Simulation summary

F-doped amorphous In-Ga-O (one F_O, In:Ga = 1:2), at the oxygen position bound to gallium at 1.90, 1.90 and 1.97 Å and to indium at 2.54 Å before defect formation by HSE06 (remark: a learned potential made the glass; not checked against measurements; one site in one model) -> Fermi level, counted upwards from the conduction band minimum, at which the ion takes two electrons and parts into a neutral O vacancy and a distant ion (charge +1) 0.45 eV